MgZn2-type BaMg2 by DFT (r2SCAN) => average Bader charge of Ba 0.93 e, average Bader charge of Mg -0.46 e
Ta3CSe3 in R-3 by r2SCAN+rVV10 => C11 193 GPa, C12 56.3 GPa, C13 25.2 GPa, C33 65.6 GPa, C44 14.1 GPa, C14 -0.1 GPa
Au8Ge2In in C2/m by DFT (r2SCAN) => density of electronic states at εF 0.28 per eV per atom
Ca2Lu2OSn2 in I4/mmm by DFT (r2SCAN) => Lu–O nearest-neighbor distance 2.30 angstrom, Ca–O nearest-neighbor distance 2.82 angstrom, Lu–Sn nearest-neighbor distance 3.15 angstrom